First-principles data

RPBE//rev-vdW-DF2 gives the reaction Al(CH3CH(CH2)CH3)(iPr-amd)* → Al(iPr-amd)* + CH3CH(CH2)CH3* on Al-terminated Ni2Al3(10-11) (iPr-amd: N,N'-diisopropylacetamidinate) (remark: this method puts whole depositions too far uphill) a reaction energy at infinite separation of the adsorbed species of 0.20 eV.
rev-vdW-DF2 predicts that the reaction SiHCl3* → SiHCl2* + Cl* on Si-terminated IrSi(011) (axes b < a < c) precovered with 7.6 Cl per nm² (cell cross-section 1.57 nm^2) (remark: this method missed its lab check on clean surfaces' barriers; the layer rearranges into a higher form than its reference, and a lower one may exist) has an activation barrier relative to the adsorbed reactant of 1.72 eV and a saddle-point energy with respect to the gaseous reactant of 1.40 eV.
RPBE//rev-vdW-DF2 predicts that the elementary step Mo(CH3NCH2)* → CH3NCH2* + Mo* on an Si-terminated Mo3Si(110) slab carrying 17.7 preadsorbed Si per nm² (cell cross-section 1.35 nm^2) (remark: the barrier may be too high, as the path starts above the reactants' lowest state; the search may have missed a lower arrangement of the layer; only an estimate, as no saddle converged) has an ETS(covered) − ETS(clean), both relative to the gas phase of -0.34 eV.
PBEsol on HSE06 geometries gives a Rh-on-Ga substitution (Rh_Ga) in β-gallium(III) oxide (No. 12) (charge +1, spin 1/2, on the Ga site with 6 O at a mean 2.00 Å, about Cs symmetry, nucleus: Rh with 6 O at 1.93 to 2.03 Å, part of the defect and with the most spin) (remark: transition-metal guests' couplings missed their lab check; the orbital term is left out, and may be large) a ¹⁰³Rh isotropic hyperfine coupling constant A_iso of 22.3 MHz and an anisotropic ¹⁰³Rh hyperfine constant b (A∥ = a + 2b) of 19.4 MHz.
rev-vdW-DF2 predicts that *CH3NC(CH3)O → *CH3CNCH3 + *O over Cu(111) (remark: this method missed its lab check) has an activation barrier relative to the adsorbed reactant of 1.81 eV.
HISS predicts that interstitial-type In defect near the boundary of non-crystalline Al2O3 on non-crystalline InGa3Zn2O8 (5.7 Å into the amorphous InGa3Zn2O8 from interface 2, bonded to 6 O at charge +3, bonded to 1 In + 3 O at charge +1) (remark: one site in one model; shallow levels aren't counted) has a q(EF = E_VBM), a-InGa3Zn2O8 of 3 e and a stable charge state at the CBM of amorphous InGa3Zn2O8 of 1 e.
RPBE predicts that Ru diffusion along the coincidence interface between Rh (111) and the (0001) face of β-Si3N4 (25:3 heterointerface supercell, azimuthal angle 30°, misfit strain of 2% and 2% accommodated in Si3N4) (remark: the same calculation in r2SCAN missed its lab check; an idealized interface; not relaxed in its magnetic state) has a segregation energy, E_seg, with respect to the most stable bulk site in Rh (negative for attraction) of -0.06 eV.
r2SCAN+rVV10 predicts that a surface O atom (bonded to Hf, and to Si of the adsorbate; accepting an H bond from O; 1.1 Å below the adsorbate-free surface's top heavy atom) beside reacted SiMeCl3 (split into CH3Cl2Si (on O) and Cl (on Hf)) on amorphous HfO2 with 6.7 OH groups/nm² (adsorbate coverage of 0.84 per nm²) (remark: one small patch, and a learned potential made the glass; other products may be lower) has an internuclear distance of the oxygen-hafnium bond of 2.09 angstrom, a surface–adsorbate O–Si bond length of 1.60 angstrom and a H···A distance as acceptor A in O–H···A of 1.66 angstrom.
HSE06 (relaxed in HSE06) gives hydrogen interstitial defect in a-Sn-Zn-O, Sn/Zn = 1/1 (155-atom cell, configuration 5) (remark: a learned potential made the glass; the activation energy is too high, to judge by measurements on In-Ga-Zn oxides) a percolation threshold energy for long-range hopping above the most stable site, charge state +1 of 1.24 eV.
BEEF-vdW on rev-vdW-DF2 geometries gives an ordered monolayer of the alkene C8H8 (C-H* + R-CH=CH2 → C-CH2CH2R*, R = phenyl) on diamond(111), with one H on each top C atom (5.21 molecules per nm², 2 per cell) (remark: this kind of calculation missed its lab check; such changes were mostly too negative) a coating-induced work function change Δφ from the vacuum level shift under flat-band conditions of -0.29 eV.
harmonic transition-state theory on rev-vdW-DF2 predicts that the Ni(CH2CHCH2)2* → Ni(CH2CHCH2)(CH2CCH2)* + H* step on Ni-terminated δ-Ni2Si(100), indexed with b < a < c, at an I precoverage of 4.8 nm⁻² (cell cross-section 1.05 nm^2) (remark: this method missed its lab check on clean surfaces' barriers; the barrier may be too high, as the path starts above the reactants' lowest state; the layer rearranges into a higher form than its reference, and a lower one may exist; may be too fast, as any rise to the separated fragments isn't counted) has a base-10 logarithm of the reaction probability per incident gas molecule at 300 °C, if not blocked by the layer of -8.7.
r2SCAN+rVV10 gives HfCp(NMe2)3 adsorbed on hydroxylated bixbyite In2O3(111), with 3.4 bridging OH per nm² (coverage 0.56 per nm², intact) (remark: a bond of the surface opens) a d_min(N_ads-In_surf) of 2.50 angstrom, a d_min(Hf_ads-H_surf) of 2.35 angstrom, a d_min(Hf_ads-O_surf) of 2.08 angstrom, a shortest H···N hydrogen-bond distance (surface O-H donor) of 1.75 angstrom, a maximum change in Hf–N bond length upon adsorption of 0.178 angstrom and a maximum change in Hf–C bond length upon adsorption of 0.117 angstrom.
r2SCAN predicts that the Hf-N pair (Hf_La–N_O) in A-lanthana (charge -2, at a 4-fold site of O, C1 but nearly Cs symmetry, local vibrational mode: the highest of 2, mainly a stretch of Hf-N) (remark: its lab check passed, but had no case like this) has a wave number within the harmonic approximation of 699 cm^-1 and a localised-mode wavenumber in the harmonic approximation for ¹⁵N rather than ¹⁴N on the defect's N site of 683 cm^-1.
binary-encounter-Bethe (BEB) theory on G0W0 levels//ωB97X-D3(BJ) predicts that gaseous TaCl5(NHMe2) (name: pentachloro(dimethylamine)tantalum) (remark: not checked against measurements) has a 100 eV total electron ionisation (EI) cross-section of 29.2 Å², a 200 eV total electron ionisation (EI) cross-section of 22.7 Å², a 500 eV total electron ionisation (EI) cross-section of 13.1 Å² and a 1000 eV total electron ionisation (EI) cross-section of 7.85 Å².
r2SCAN predicts that an O atom (bonded to 4 In; 2.50 Å from the defect) at an O vacancy with one H 6.0 Å away (charge -1; as H on metal; the missing O was bonded to 1 In and 2 Ga; the metals nearest to the vacant site are In at 2.0 Å, Zn at 2.3 Å, Ga at 2.5 Å, Ga at 3.0 Å and In at 3.1 Å) in amorphous phase of In-Ga-Zn-O with 2:3:1 cation stoichiometry (remark: not checked against measurements; a learned potential made the glass; it may ionize in a larger cell; metals trap two of the electrons, and in HSE06 such forms are almost never as stable as charge +1; without the cell's charged background, about 0.2 eV higher per unit of positive charge; with the core hole its sign may differ) has an initial-state oxygen 1s core-electron binding energy minus its mean value in the film without defects of 0.32 eV and an initial-state O 1s core-level binding energy shift relative to the same atom in the defect-free structure of -0.05 eV.
DD-PBE0 on r2SCAN geometries predicts that rhodium interstitial in amorphous Ta2O5 (total charge +1, EF halfway between the band edges, sample mean over cells with the metal at each cell's lowest-energy site) (remark: not checked against measurements; a learned potential made the glass) has a dissolution energy with respect to a free Rh atom of -3.53 eV.